Simulation summary

At the PBEsol level, orthorhombic ordered W₀.₂Mo₀.₈Ge₂ [No. 69] shows a Debye temperature from elastic constants of 520.1 K.
At the PBEsol level, monoclinic Al2 Ga3 N2 Sb3 [No. 8] shows a Debye temperature from elastic constants of 262.2 K.
According to PBEsol, rhombohedral intermetallic NbWPtAl₃ [No. 160] has a Debye temperature from elastic constants of 466.3 K.
According to SevenNet-0 (machine-learned potential), cubic ordered In₀.₂₅Ga₀.₇₅Sb [No. 221] has a Debye temperature from elastic constants of 193.3 K.
At the PBEsol level, monoclinic intermetallic Pd₂Cu₂Sn [No. 12] shows a Debye temperature from elastic constants of 242.7 K.
At the PBEsol level, tetragonal intermetallic IrRhNi₂ [No. 119] shows a Debye temperature from elastic constants of 448.6 K.
At the PBEsol level, monoclinic MgSc₅N₆ (magnesium scandium nitride) [No. 12] shows a Debye temperature from elastic constants of 839.7 K.
According to PBEsol, monoclinic intermetallic VMo₂ [No. 12] has a Debye temperature from elastic constants of 462.4 K.
According to r2SCAN, triclinic ordered Rb₀.₅K₀.₅AgCl₃ [No. 2] has a Debye temperature from elastic constants of 160.2 K.
At the r2SCAN level, LaZnGe [Cmcm] shows a Debye temperature from elastic constants of 342.7 K.
According to r2SCAN, orthorhombic intermetallic Mo₃Co₅ [No. 65] has a Debye temperature from elastic constants of 508.4 K.
At the r2SCAN level, monoclinic intermetallic RuCu₅ [No. 6] shows a Debye temperature from elastic constants of 364.8 K.
At the SevenNet-l3i5 (machine-learned potential) level, rhombohedral Ge2 Ir1 Ni6 Ru1 Si6 [No. 146] shows a Debye temperature from elastic constants of 295.2 K.
According to SevenNet-0 (machine-learned potential), orthorhombic intermetallic HfTiPd [No. 62] has a Debye temperature from elastic constants of 121.8 K.
At the PBEsol level, monoclinic intermetallic PtNi₂Cu₃ [No. 8] shows a Debye temperature from elastic constants of 369.5 K.
At the r2SCAN level, Co2PtAl3 [P2/m] shows a Debye temperature from elastic constants of 497.1 K.
At the r2SCAN level, monoclinic Ca1 Rb2 S2 Se2 Zn2 [No. 8] shows a Debye temperature from elastic constants of 237.8 K.
At the PBEsol level, monoclinic intermetallic Sr₃LiIn₂ [No. 10] shows a Debye temperature from elastic constants of 201.0 K.
At the PBEsol level, orthorhombic YSc₃O₆ (yttrium scandium oxide) [No. 31] shows a Debye temperature from elastic constants of 541.2 K.
At the PBEsol level, rhombohedral Tl₂MnSnCl₆ (thallium manganese tin chloride) [No. 148] (remark: not the ground state) shows a Debye temperature from elastic constants of 135.0 K.
According to PBEsol, tetragonal intermetallic CoPtAl₂ [No. 123] has a Debye temperature from elastic constants of 450.6 K.
At the PET-MAD-S 1.6 (machine-learned potential) level, orthorhombic Ge1 Hf2 Nb1 Si2 Zr3 [No. 38] shows a Debye temperature from elastic constants of 347.9 K.
At the r2SCAN level, orthorhombic Sr₄Cu₄Bi₃Sb (strontium copper bismuth antimonide) [No. 44] shows a Debye temperature from elastic constants of 240.3 K.
At the PBEsol level, MoPt2Si2Ge [Pmc21] shows a Debye temperature from elastic constants of 391.6 K.